RbSrCuC4 [Pmm2] by DFT-HSE06 -> formation enthalpy 0.25 eV per atom
MoLiF6 [Fm-3m] by DFT-r2SCAN -> mean atomic volume 14.7 Å^3/atom